Simulation summary

VNi2Si3 (space group P-4m2); PBEsol; elastic constant C44: 66.24 GPa; Poisson's ratio (Hill average): 0.319
MgSc4Ag (space group P4/mmm); PET-OMat-S (machine-learned potential); elastic constant C44: 41.93 GPa; Poisson's ratio (Hill average): 0.305; longitudinal speed of sound in a polycrystal: 4.786 km/s; transverse speed of sound in a polycrystal: 2.535 km/s; elastic Debye temperature: 296.3 K
MgPb2SSe2 (space group P3m1); PET-OMat-S (machine-learned potential); elastic constant C44: 33.93 GPa; Poisson's ratio (Hill average): 0.282; longitudinal speed of sound in a polycrystal: 3.507 km/s; transverse speed of sound in a polycrystal: 1.932 km/s; elastic Debye temperature: 216.9 K
ZrCoZn (space group P-62m); MACE-MPA-0 (machine-learned potential); elastic constant C44: 63.75 GPa; Poisson's ratio (Hill average): 0.349; longitudinal speed of sound in a polycrystal: 4.946 km/s; transverse speed of sound in a polycrystal: 2.381 km/s; elastic Debye temperature: 318.8 K
SrSiV2O8 (space group P-3); PET-OMat-S (machine-learned potential); elastic constant C44: 37.40 GPa; Poisson's ratio (Hill average): 0.288; longitudinal speed of sound in a polycrystal: 6.422 km/s; transverse speed of sound in a polycrystal: 3.504 km/s; elastic Debye temperature: 483.2 K
Sc6ZnTe2 (space group P-62m); PET-OMat-S (machine-learned potential); elastic constant C44: 51.79 GPa; Poisson's ratio (Hill average): 0.281; longitudinal speed of sound in a polycrystal: 4.921 km/s; transverse speed of sound in a polycrystal: 2.714 km/s; elastic Debye temperature: 318.7 K
Co5Pd3 (space group I4/mmm); PET-OMat-S (machine-learned potential); elastic constant C44: 108.9 GPa; Poisson's ratio (Hill average): 0.283
Mg4Pd5Bi4 (space group R3m); PET-OMat-S (machine-learned potential); elastic constant C44: 18.96 GPa; Poisson's ratio (Hill average): 0.378
Pb5SnS4Se2 (space group P-3m1); PBEsol; elastic constant C44: 50.42 GPa; Poisson's ratio (Hill average): 0.269; longitudinal speed of sound in a polycrystal: 3.607 km/s; transverse speed of sound in a polycrystal: 2.027 km/s; elastic Debye temperature: 226.4 K
Ga6Al2N7P (space group P3m1); MACE-MPA-0 (machine-learned potential); elastic constant C44: 68.42 GPa; Poisson's ratio (Hill average): 0.258; Vickers hardness (empirical estimate): 12.24 GPa
ordered Sn0.6Ge0.4 (space group R3m); PET-OMAD-S (machine-learned potential); elastic constant C44: 18.43 GPa; Poisson's ratio (Hill average): 0.297; Vickers hardness (empirical estimate): 3.243 GPa; longitudinal speed of sound in a polycrystal: 3.649 km/s; transverse speed of sound in a polycrystal: 1.959 km/s; elastic Debye temperature: 210.2 K
Mg3La3PdAu2 (space group P-62m); MACE-MPA-0 (machine-learned potential); elastic constant C44: 32.80 GPa; Poisson's ratio (Hill average): 0.340; longitudinal speed of sound in a polycrystal: 3.477 km/s; transverse speed of sound in a polycrystal: 1.713 km/s; elastic Debye temperature: 195.0 K